Calculated properties

formula & space group & case & theory & result \\
\hline
TiNiCuAl & F-43m & at 8 GPa & AM05 & density of states within about 0.2 eV of the Fermi level 0.489 states/eV per atom; mean Fermi velocity 3.162 10⁵ m/s \\
Cu$_{4}$PdSc & F-43m & - & HSEsol & density of states within about 0.4 eV of the Fermi level 0.463 states/eV per atom; highest zone-centre vibration of the computed cell 339.2 cm⁻¹ \\
Rh$_{2}$LiSi & Fm-3m & - & MS1 & density of states within about 0.2 eV of the Fermi level 0.221 states/eV per atom; mean Fermi velocity 9.765 10⁵ m/s \\
PbGe$_{2}$ & I4$_{1}$/amd & lattice parameters set to SnGe$_{2}$ values & r²SCAN+SOC & density of states within about 0.2 eV of the Fermi level 0.098 states/eV per atom \\